monoclinic C6H20N3O8P [No. 4] by r2SCAN with spin–orbit coupling -> spin-orbit-induced spin splitting in the valence band 0.00 meV, magnitude of the conduction-band spin splitting 0.00 meV
LuYN2 [R-3m] by r2SCAN with spin–orbit coupling -> spin-orbit-induced spin splitting in the valence band 0.00 meV, linear-in-k valence-band spin-splitting parameter 0.00 eV Å, magnitude of the conduction-band spin splitting 0.00 meV, linear spin-splitting coefficient of the conduction band 0.00 eV Å
Rb4K2SbAs [P-6m2] by r2SCAN with spin–orbit coupling -> spin-orbit-induced spin splitting in the valence band 74 meV, magnitude of the conduction-band spin splitting 0.00 meV
orthorhombic Cu2Rb2Te4Zr [No. 21] by r2SCAN with spin–orbit coupling -> spin-orbit-induced spin splitting in the valence band 10 meV, linear-in-k valence-band spin-splitting parameter 0.17 eV Å, magnitude of the conduction-band spin splitting 0.00 meV, linear spin-splitting coefficient of the conduction band 0.16 eV Å
triclinic Al2B28Ca [No. 1] by r2SCAN with spin–orbit coupling -> spin-orbit-induced spin splitting in the valence band 0.00 meV, magnitude of the conduction-band spin splitting 0.00 meV
MgB2S4O16 [C2/c] by r2SCAN with spin–orbit coupling -> spin-orbit-induced spin splitting in the valence band 0.00 meV, linear-in-k valence-band spin-splitting parameter 0.00 eV Å, magnitude of the conduction-band spin splitting 0.00 meV, linear spin-splitting coefficient of the conduction band 0.00 eV Å
orthorhombic K3PaTe4 [No. 65] by r2SCAN with spin–orbit coupling -> spin-orbit-induced spin splitting in the valence band 0.00 meV, linear-in-k valence-band spin-splitting parameter 0.00 eV Å, magnitude of the conduction-band spin splitting 0.00 meV, linear spin-splitting coefficient of the conduction band 0.00 eV Å
cubic CdF6PbRb2 [No. 225] by r2SCAN with spin–orbit coupling -> spin-orbit-induced spin splitting in the valence band 0.00 meV, linear-in-k valence-band spin-splitting parameter 0.00 eV Å, magnitude of the conduction-band spin splitting 0.00 meV, linear spin-splitting coefficient of the conduction band 0.00 eV Å
orthorhombic Cl4Rb2Zn [No. 62] by r2SCAN with spin–orbit coupling -> spin-orbit-induced spin splitting in the valence band 0.00 meV, linear-in-k valence-band spin-splitting parameter 0.00 eV Å, magnitude of the conduction-band spin splitting 0.00 meV, linear spin-splitting coefficient of the conduction band 0.00 eV Å
C20H15ClN2O [P-1] by r2SCAN with spin–orbit coupling -> spin-orbit-induced spin splitting in the valence band 0.00 meV, linear-in-k valence-band spin-splitting parameter 0.00 eV Å, magnitude of the conduction-band spin splitting 0.00 meV, linear spin-splitting coefficient of the conduction band 0.00 eV Å
orthorhombic BiO6Y3 [No. 36] by r2SCAN with spin–orbit coupling -> spin-orbit-induced spin splitting in the valence band 11 meV, linear-in-k valence-band spin-splitting parameter 0.13 eV Å, magnitude of the conduction-band spin splitting 68 meV, linear spin-splitting coefficient of the conduction band 0.59 eV Å
orthorhombic Ca2Cs3H7 [No. 65] by r2SCAN with spin–orbit coupling -> spin-orbit-induced spin splitting in the valence band 0.00 meV, linear-in-k valence-band spin-splitting parameter 0.00 eV Å, magnitude of the conduction-band spin splitting 0.00 meV, linear spin-splitting coefficient of the conduction band 0.00 eV Å
orthorhombic BiF2O4Rb5 [No. 38] by r2SCAN with spin–orbit coupling -> spin-orbit-induced spin splitting in the valence band 0.00 meV, magnitude of the conduction-band spin splitting 0.00 meV
tetragonal C10H6CaN4O4 [No. 141] by r2SCAN with spin–orbit coupling -> spin-orbit-induced spin splitting in the valence band 0.00 meV, linear-in-k valence-band spin-splitting parameter 0.00 eV Å, magnitude of the conduction-band spin splitting 0.00 meV, linear spin-splitting coefficient of the conduction band 0.00 eV Å
Fr2Na3Cl5 [Immm] by r2SCAN with spin–orbit coupling -> spin-orbit-induced spin splitting in the valence band 0.00 meV, linear-in-k valence-band spin-splitting parameter 0.00 eV Å, magnitude of the conduction-band spin splitting 0.00 meV, linear spin-splitting coefficient of the conduction band 0.00 eV Å
orthorhombic NaNiPaSe3 [No. 63] by r2SCAN with spin–orbit coupling -> spin-orbit-induced spin splitting in the valence band 0.00 meV, linear-in-k valence-band spin-splitting parameter 0.00 eV Å, magnitude of the conduction-band spin splitting 0.00 meV, linear spin-splitting coefficient of the conduction band 0.00 eV Å